When the (C_O + C_O) complex in polar orthorhombic HfO2 [Pca21] (charge +1, spin 1/2, on the O site with 4 Hf at a mean 2.18 Å and the O site with 4 Hf at a mean 2.18 Å, about C1 symmetry, nucleus: Hf with 6 O at 2.02 to 2.26 Å and 1 C at 2.43 Å, 2.43 Å from the atom with the most spin) is calculated with HSE06 (remark: hardly checked against measurements for such a metal; the electron may be partly the host's own; the orbital term is left out, and may be large; the isotropic part lacks core polarization), the isotropic hyperfine coupling constant of ¹⁷⁷Hf is -12.2 MHz and the ¹⁷⁷Hf dipolar HFC A_dip (A∥ = A_iso + 2A_dip) is -0.51 MHz. We ran PBEsol on HSE06 geometries on C on O's site next to Ti on Hf's site in HfZrO4 [Pc] (polar orthorhombic phase, Hf and Zr in alternate (001) planes, charge -1, spin 1/2, on the O site with 2 Hf and 1 Zr at a mean 2.11 Å, about C1 symmetry, nucleus: Hf with 6 O at 2.04 to 2.27 Å and 1 C at 2.25 Å, 2.25 Å from the atom with the most spin) (remark: hardly checked against measurements for such a metal; this charge is never the stable one; the isotropic part lacks core polarization) and found that its isotropic hyperfine coupling constant of ¹⁷⁷Hf is -4.35 MHz and its ¹⁷⁷Hf dipolar HFC A_dip (A∥ = A_iso + 2A_dip) is 0.78 MHz.